With r²SCAN+rVV10, we obtain for Y2GeS in R-3m, No. 166 a net moment of 0.00 μB per atom. With DFT (r2SCAN), we obtain for Tl3SnV4O16 in Pmm2 (remark: the magnetic order is undecided) a net moment of 0.04 μB per atom. Calculations on Al2SnO5 in P2/m, No. 10 with DFT (r2SCAN) yield a net moment of 0.00 μB per atom. Calculations on VCr3Ni3 in P21/m, No. 11 with DFT (r2SCAN) yield a net moment of 0.00 μB per atom. Calculations on Ti5CuSn2 in I4/mcm, No. 140 with DFT (PBEsol) (remark: the magnetic order is undecided) yield a net moment of 0.00 μB per atom. Calculations on chalcopyrite AgGaS2 with r²SCANh yield a net moment of 0.00 μB per atom. Calculations on AsN in P213, No. 198 with DFT (r2SCAN) yield a net moment of 0.00 μB per atom. With DFT (r2SCAN), we obtain for Zr3O in C2/m, No. 12 a net moment of 0.00 μB per atom.